Computed values

Crystal	Space group	System	Method	Remark	Result
Br2(ads) on Si-terminated MoSi2(112), tetragonal phase	-	-	detailed balance with unit sticking on optB88-vdW//rev-vdW-DF2	the same calculation in rev-vdW-DF2 missed its lab check on binding energies	desorption rate constant at 200 °C, log10(k/s⁻¹) -0.1; desorption rate constant at 300 °C, log10(k/s⁻¹) 2.5; desorption rate constant at 400 °C, log10(k/s⁻¹) 4.3
baddeleyite-type HfO2	-	Ru interstitial, net spin 0 μB at charge 0 and 1 μB at charge -1, in a metastable form at charge -1	r2SCAN	one charge is never the lowest (negative U); from an extrapolated curve; such barriers missed their lab check, and real ones can be far lower	classical barrier for electron capture at charge state 0 (configuration-coordinate diagram) 0.11 eV; Marcus electron-capture barrier, q = 0 0.11 eV
InGaZnO4 in the amorphous phase	-	O atom (bonded to 1 In and 2 Zn; to 1 In and 3 Zn without the defect; 3.26 Å from the defect) at interstitial H (charge +1; as a hydroxyl; nearest metals In at 2.4 Å, In at 2.7 Å, Zn at 2.8 Å, Ga at 2.8 Å and In at 2.9 Å)	LAK on r²SCAN geometries	such values missed their lab check; a learned potential made the glass	¹⁷O quadrupolar coupling constant C_Q 4.30 MHz
O vacancy near the interface between amorphous Al2O3 and bixbyite In2O3(001), Al2O3 on top	-	0.1 Å into the amorphous Al2O3 from interface 1, at a site bonded to 2 Al + 2 In	r2SCAN	one site in one model; a nearby site is lower; a lower state of another sort isn't counted; includes a wider rearrangement of the stack; not converged with the cell's size; a lower structure may be missing; the same calculation in HSE06 missed its lab check	defect effective U parameter centered on charge state +1 -0.23 eV
Te-substituted Pca2₁ ZrO2, 12.5% of cation sites	-	stress-free, one quasi-random Zr28Te4O64 cell	r²SCAN+rVV10	-	Z*(Te), mean 5.53 e; Z*(Zr), mean 5.43 e; Z*(O), mean -2.72 e
H2 adsorbed on amorphous Al2O3 with 7.2 OH per nm²	-	coverage 0.90 per nm², intact	ωB97M-V//r²SCAN+rVV10	not checked against measurements; one small patch, and a learned potential made the glass; the surface is metastable, as it has a lower form	adsorption energy, negative when adsorption is favourable -0.15 eV
α-cristobalite SiO2(101) with 4.9 Q3 silanols (single Si-OH) per nm²	-	reaction O-H* + VO(OiPr)3 → O-VO(OiPr)2* + iPrOH (first ligand exchange), 1.63 nm² cell	r²SCAN+rVV10	-	ΔE_ZPE of the intrinsic activation barrier (adsorbed state → TS) -0.07 eV; ZPE correction to the apparent activation barrier, measured from the separated reactants -0.07 eV; change in zero-point energy on adsorption, before reaction 0.00 eV; ΔZPE of reaction (separated reactants → separated products) 0.01 eV
elementary step SiH3SiH2SiH2* + * → SiH3SiH2* + SiH2* on Si-terminated Mo3Si(110)	-	-	RPBE//rev-vdW-DF2	not checked against measurements; an adsorbate has partly split	reaction energy for separately adsorbed reactants and products -0.80 eV
CO adsorbed on a bare RuAl(110) slab	-	coverage 1.00 per nm², intact	RPBE	-	shortest bond from adsorbate C to surface Ru 1.89 angstrom
pristine GaN(10-10) after adsorption of 9.1 HF/nm²	-	0.99 nm² cell	rev-vdW-DF2//r²SCAN+rVV10	a rebuilt layer, which a real surface needn't reach	shift of the vacuum level from the unmodified surface, relative to the potential deep in the slab 0.31 eV
dissociative electron capture by gaseous SiBr3I to give SiBr3 + I⁻	-	-	B2GP-PLYP-D3(BJ)//ωB97X-D3(BJ)	not checked against measurements	minimum energy thermochemically required for the reaction at 0 K 0.03 eV
gas-phase reaction InCl2(NEt2) → InCl2(NHEt) + C2H4	-	-	CCSD(T)//PBE0-D3(BJ)	not checked against measurements	one-step enthalpic barrier at 298 K 264.5 kJ/mol
one Li atom on free-standing monolayer 1H-MoS2 with one S vacancy in the upper face, at 4% biaxial tension	-	-	HSE06+rVV10 on r²SCAN+rVV10 geometries	the same calculation in r2SCAN+rVV10 missed its lab check	−ΔE_ads at the most stable site, relative to the free atom 3.38 eV; E_TS − E_free atom for penetration through the sheet -0.24 eV; energy at the most stable site relative to an adatom on the pristine sheet -0.75 eV; energy difference between the penetration transition state and an adatom on the pristine sheet, positive if the transition state is higher 2.39 eV
yttrium-doped GaN, hexagonal BN-like polymorph with planarity enforced, 33.3% cation-site doping	-	clamped to the wurtzite phase's (0001) plane at +3% biaxial strain, one quasi-random Ga32Y16N48 cell	LDA	not checked against measurements	unit-cell parameter a 3.468 angstrom; c-axis lattice parameter 4.803 angstrom
amorphous gallium zinc oxide with an atomic Ga:Zn ratio of 1:5	-	Ga atom (neighbours O at 1.81, 1.84, 1.87 and 1.89 Å; nearest metal Zn at 2.84 Å; 4.74 Å from the defect) at an O vacancy (charge +1; the missing O was bonded to 1 Ga and 2 Zn; nearest metals Zn at 1.5 Å, Zn at 1.8 Å, Ga at 2.9 Å, Zn at 3.0 Å and Zn at 3.5 Å)	LAK on r²SCAN geometries	a learned potential made the glass; it may ionize in a larger cell; this form is never the stable one in HSE06	s-like net spin within the atom's PAW radius 0.004 electrons; p-projected spin density integrated over the atomic PAW sphere 0.003 electrons; local d spin magnetization in the PAW sphere 0.001 electrons
gaseous LaH	-	name: lanthanum monohydride	binary-encounter-Bethe (BEB) theory on Hartree-Fock orbitals with an ωB97M-V threshold	not checked against measurements; its ionization threshold is unsure; Hartree-Fock's electronic state may differ from DFT's; spin-contaminated	Maxwellian EII rate coefficient at kT_e = 2 eV 5.3e-15 m³/s; Maxwellian EII rate coefficient at kT_e = 3 eV 1.8e-14 m³/s; Maxwellian EII rate coefficient at kT_e = 5 eV 5.2e-14 m³/s; Maxwellian EII rate coefficient at kT_e = 10 eV 1.3e-13 m³/s
isolated slab with 6 metal-atom layers built from bulk P42/nmc HfO2 in the (101) orientation	-	indexed on a 3.6 × 3.6 × 5.2 Å cell, bare, doped with 2 Y for Hf and 1 O vacancy per 45 Å² cell, dopants in the second cation layer	one-shot HSE06 on r²SCAN+rVV10 orbitals and geometries	not checked against measurements; the doped film is only metastable; the k-mesh can miss a band edge	ionisation energy at the face closer to the dopants 6.76 eV; ionisation potential of the surface furthest from the dopants 7.90 eV; E_vac − E_CBM at the surface near the dopants 1.59 eV; depth of the conduction band minimum below the vacuum level of the far face 2.74 eV; calculated band-gap energy (counting any surface states) 5.17 eV
tetragonal Hg2Na3	P4_2/mnm	r2SCAN structure	HSE06	-	areal ballistic conductance for transport normal to the (001) plane 0.360 ×10¹⁵ S/m²; areal ballistic conductance for transport normal to the (100) plane 0.216 ×10¹⁵ S/m²; areal ballistic conductance for transport normal to the (110) plane 0.221 ×10¹⁵ S/m²; areal ballistic conductance for transport normal to the (101) plane 0.324 ×10¹⁵ S/m²; areal ballistic conductance for transport normal to the (111) plane 0.302 ×10¹⁵ S/m²
3C-SiC	F-43m	interstitial F, charge +1, no free-carrier scattering	HSE06 (partly with r²SCAN force constants) + T-matrix and Boltzmann transport	the same calculation in r2SCAN missed its lab check on dopants that give free carriers; the defect's scattering is probably a little low; may not be converged in the phonon mesh; from a small supercell, whose images affect the defect strongly; rough, as an atom is too loosely held to be harmonic	defect concentration n_d that lowers κ_L by 10% at 300 K 8.5e+18 cm⁻³; defect concentration n_d that lowers κ_L by 50% at 300 K 1.6e+20 cm⁻³
the gas-phase ion-pair formation e⁻ + Ti(NMe2)2(OH)2 → Ti(NMe2)2(OH)⁺ + OH⁻ + e⁻	-	-	ωB97M-V//ωB97X-D3(BJ)	not checked against measurements	minimum energy thermochemically required for the reaction at 0 K 9.13 eV
C2H2* → 2 CH* on O-precovered Rh(111) (11.9 O/nm²)	-	1.01 nm² cell	rev-vdW-DF2	this method missed its lab check on clean surfaces' barriers; the layer rearranges into a higher form than its reference, and a lower one may exist; the clean surface's value is doubtful	TS energy shift, covered minus clean surface, gas-referenced 2.06 eV
polar orthorhombic (Pca21) Hf0.25Zr0.75O2 with Ce on 6.25% of the cation sites	-	stress-free, one quasi-random Zr23Hf7Ce2O64 cell	HSE06	not checked against measurements	B_H 209 GPa; G_H 106 GPa
peroxo species hosting self-trapped holes (charge state +2) in amorphous In-Ga-Zn-O (cation composition 1:3:6)	-	on atoms within a few Å of an O site at the top of the valence band, originally bonded to Zn at 1.93 Å, Zn at 2.02 Å, Zn at 2.03 Å, Zn at 2.13 Å	HSE06 (relaxed in HSE06)	a learned potential made the glass; not checked against measurements, and a related check on crystals missed; one site in one model	(0/2+) level's depth below the conduction band minimum 1.68 eV; (0/2+) level relative to the valence band maximum 0.99 eV
wurtzite AlN	P63mc	Si on N's site, charge +2, spin 3/2, about C3v symmetry, nucleus: Al with 4 N at 1.85 to 1.94 Å and 1 Al at 2.61 Å, 4.6 Å from the atom with the most spin, mean of 3 alike	PBEsol on HSE06 geometries	the isotropic part lacks core polarization	isotropic hyperfine parameter a for ²⁷Al 4.54 MHz; ²⁷Al anisotropic hyperfine constant b (A∥ = a + 2b) 0.85 MHz
hexagonal GeO2	-	H interstitial, in the lowest form on its migration path	PBEsol	a rival form or path lies close; not checked against measurements	relaxation volume at charge +1, Fermi level at the top of the valence band -1.6 Å3; trace of the relaxation volume tensor for q = +1, E_F at the CBM 3.4 Å3
gaseous Ta(NMe2)2	-	name: bis(dimethylamido)tantalum	PBE0-D3(BJ)//ωB97X-D3(BJ)	-	electronic energy of the S = 3/2 state relative to the S = 1/2 state 0.12 eV
RuO4 adsorbed on Ru/Si-terminated CsCl-type RuSi(110)	-	-	rev-vdW-DF2	-	shortest adsorbate-surface Ru-Ru bond length 2.37 angstrom; shortest Ru–Si bond length between adsorbate and surface 2.89 angstrom; shortest O–Si bond length between adsorbate and surface 1.66 angstrom; maximum Ru-O bond length within the adsorbate 2.08 angstrom
clean (0001) face of hexagonal-phase La2O3	-	reaction La(hfac)2* + Hhfac(g) → La(hfac)3* + H* (on O) at a top La atom (originally bonded to 6 O), 1.20 nm² cell	RPBE//r²SCAN+rVV10	not checked against measurements; a state may be metastable; crowded by its periodic images	reaction energy ΔE for taking up the ligand 0.13 eV
amorphous Si3N4 with 4.3 NH2 and 4.3 NH per nm²	-	reaction N-H* + Ru(cymene)(chd) → N-Ru(chd)(cymene·H)* (Ru(cymene)(chd) = (1,3-cyclohexadiene)(p-cymene)ruthenium), 1.16 nm² cell, gas at 10 Pa	transition-state theory on rev-vdW-DF2//r²SCAN+rVV10	this method missed its lab check on sticking probabilities; a lower path may exist; crowded by its periodic images; its edge-sharing tetrahedra may be unusually reactive; one patch of a glass that a learned potential made; the saddle may be that of another motion; the slab has a lower form; with estimated vibrations	log10 of the rate constant from the adsorbed state in s⁻¹ at 250 °C -2.2
Mo (110), bare	-	reaction MoCl5 → MoCl4* + Cl* at a full inhibitor layer of diethyl disulfide (bound by Et2S2 → 2 C2H5S*; 2.6 per nm²), less one molecule per cell,, 1.54 nm² cell, gas at 10 Pa	transition-state theory on rev-vdW-DF2//r²SCAN+rVV10	not checked against measurements; an unconfirmed saddle; the inhibitors move aside, over an unknown barrier; the product can fall back, so it assumes a further step that takes 1 s; with estimated vibrations	log10(r_net / s⁻¹) per site at 250 °C, competing reactions neglected 1.1; log10(r_net / s⁻¹) per site at 400 °C, competing reactions neglected 0.8; log10(r_net / s⁻¹) per site at 550 °C, competing reactions neglected 0.7
GaN in the NaCl (B1) structure containing 8.33% calcium and 8.33% germanium on the metal sites	-	stress-free, one quasi-random Ga40Ca4Ge4N48 cell	r²SCAN+rVV10	-	effective coordination number (ECN) of Ga 5.7; mean bond length around Ga 2.111 angstrom; effective coordination number (ECN) of Ge 5.8; mean bond length around Ge 2.043 angstrom; effective coordination number (ECN) of Ca 6.0; mean bond length around Ca 2.308 angstrom
SiMe3(OH) adsorbed on bare Ir(111)	-	coverage 0.98 per nm², intact	rev-vdW-DF2	-	shortest bond from adsorbate O to surface Ir 2.24 angstrom